tetragonal Pd₁₄InSb in P4/mmm, neutral Pd vacancy (VPd) (site 1 of 5), supercell size: 32 atoms / DFT-PBEsol (remark: doubtful: the average over energy may be far from the value at the Fermi level itself, and can even change the other way) / average DOS within approximately ±0.4 eV of the Fermi level: 1.076 states/eV per atom